First-principles data

| Crystal | Space group | Method | Result |
|---|---|---|---|
| Pd4RhFe3 | Pmma, orthorhombic | r2SCAN with spin–orbit coupling | magnetic anisotropy constant 0.39 MJ/m³; magnetic anisotropy energy 0.090 meV per magnetic atom; magnetic anisotropy field 0.79 T; magnetic hardness parameter 0.57; bound on the energy product 304 kJ/m³; spin magnetisation 1.24 T |
| Tl2ZnCl4 (thallium tetrachlorozincate) | P21/m, monoclinic | r2SCAN+rVV10 shifted to the HSE06 gap | refractive index at long wavelengths 1.96; electronic permittivity 3.85; refractive index at 589 nm 2.02; birefringence at long wavelengths 0.062; birefringence at 589 nm 0.068; Abbe number 25 |